Simulation summary

With r2SCAN+rVV10, we obtain for the reaction Ru(chd)(CO)3 → C9H7O3Ru* + H* (by C-H scission; Ru(chd)(CO)3 = tricarbonyl(1,3-cyclohexadiene)ruthenium) at a full inhibitor layer of butylphosphonic acid (bound by BuPO3H2 → PC4H10O3* + ½ H2; 5.7 per nm²), less one molecule per cell, on Ru (0001), bare (1.57 nm² cell) (remark: the reference layer relaxed to a lower form) a length of the reacting C–H bond in the transition-state structure of 1.71 Å, a length of the reacting H–Ru bond in the transition-state structure of 2.06 Å and a length of the reacting C–Ru bond in the transition-state structure of 2.49 Å. With r2SCAN+rVV10, we obtain for the reaction Hf(NMe2)4 → C8H23HfN4* + H* (by C-H scission; Hf(NMe2)4 = tetrakis(dimethylamido)hafnium) at a full inhibitor layer of aniline (bound by aniline → C6H6N* + ½ H2; 2.0 per nm²) on bare W(110) (1.48 nm² cell) a length of the reacting C–H bond in the transition-state structure of 1.52 Å, a length of the reacting H–W bond in the transition-state structure of 1.83 Å and a length of the reacting C–W bond in the transition-state structure of 2.58 Å.